DFT results

With r2SCAN, we obtain for Ba4ZrTa2RuO12 (R-3m) (remark: doubtful: the cell and its end members may not have kept one structure) an enthalpy of mixing ΔH_mix from the R-3m end members Ba₄ZrRu₃O₁₂ and Ba₄ZrTa₃O₁₂ of -145.4 meV atom⁻¹.